DFT results

w-InN, Ga on the In site, charge q = 0, n_def = 1×10²⁰ cm⁻³ by HSE06 (partly with r2SCAN force constants) + T-matrix and Boltzmann transport (remark: the same calculation in r2SCAN missed its lab check) => mean phonon-defect scattering rate from the force-constant change alone (0.5 THz) 0.0030 ns⁻¹, mean phonon-defect scattering rate from the force-constant change alone (1 THz) 0.050 ns⁻¹, mean phonon-defect scattering rate from the force-constant change alone (1.5 THz) 0.28 ns⁻¹, mean phonon-defect scattering rate from the force-constant change alone (2 THz) 1.0 ns⁻¹, mean phonon-defect scattering rate from the force-constant change alone (3 THz) 15 ns⁻¹, mean phonon-defect scattering rate from the force-constant change alone (4 THz) 16 ns⁻¹
polar orthorhombic (Pca21) ZrO₂ with 12.5% Ce on the cation sites, the dopants filling adjacent cation planes in turn, normal to the a axis, stress-free conditions, Zr₂₈Ce₄O₆₄ computational cell, concerted polarization reversal of the whole cell via the tetragonal state by r2SCAN+rVV10 => mean travel of the anions relative to the cations 0.560 Å, effective charge of an anion over its travel -1.95 e
amorphous In-Ga-Zn oxide (In:Ga:Zn = 1:2:1), O atom (neighbours Ga at 1.88 Å (which has 4 O), Ga at 1.94 Å (4 O), In at 2.19 Å (5 O), In at 2.43 Å (5 O); 2.96 Å from the defect) at an O vacancy holding one H (charge 0; as H on metal; the missing O was bonded to 3 In and 1 Ga; nearest metals Ga at 2.2 Å, In at 2.4 Å, In at 2.5 Å, In at 2.6 Å and Zn at 3.1 Å) by HSE06 on r2SCAN geometries (remark: a learned potential made the glass; it may ionize in a larger cell; this form is never the stable one in HSE06) => net s spin on the atom (in its PAW sphere) 0.013 electrons, net p spin on the atom (in its PAW sphere) 0.056 electrons
amorphous Ga-Zn-O with Ga:Zn = 1:2, metal with a share of the trapped electrons at an O vacancy holding one H (charge -1; with two electrons trapped on metals) by LAK ΔSCF on r2SCAN geometries (remark: not checked against measurements; a learned potential made the glass; some sites include a lasting rearrangement of the glass; most sites are probably less stable than at charge +1) => scatter (1σ) of the core-level Ga 2p binding-energy shift (over 4 sites where that is Ga) 0.23 eV